Computed values

When substitutional N on the O site at the (101)-oriented head-to-tail 90° domain wall of tetragonal PbTiO3 (charge -1, defect at (0, 0.5, 0.5) of the non-polar parent's cell, one defect per 89 Å² of wall) is calculated with r2SCAN+rVV10 (remark: not checked against measurements; the periodic cell distorts the wall's potential step; uncorrected for its images' field, which can attract the wall; a lower bound), the maximum cumulative energy rise as the domain wall passes the defect, easier direction is 0.163 eV and the largest overall uphill energy for the domain wall to get past the defect, harder of the two directions is 0.237 eV.